{"compound": "SrCu2ThS4", "space_group": "P2/m, monoclinic", "method": "DFT (r2SCAN)", "volume [Å³/atom]": 24}
{"compound": "Hf5Zr2N2", "space_group": "C2/m, monoclinic", "method": "DFT (r2SCAN)", "volume [Å³/atom]": 18}